Calculated properties

r2SCAN+rVV10 gives the reaction [C2H2N3]* + HfCp(NMe2)3 → NMe2* + [C2H2N3]Hf(C5H5)(NMe2)2 (HfCp(NMe2)3 = (cyclopentadienyl)tris(dimethylamido)hafnium) at a full inhibitor layer of 1,2,4-triazole (bound by triazole + OH* → C2H2N3* + H2O; 3.4 per nm²), less one molecule per cell, on a-SiO2 (4.1 OH/nm²) (slab cell with a surface area of 1.45 nm²) (remark: not checked against measurements; a higher saddle may lie on the way; an unconfirmed saddle; one patch of a glass that a learned potential made; the slab has a lower form) an apparent activation energy relative to the separated reactants of -0.32 eV and a reaction barrier from the adsorbed state of 0.60 eV.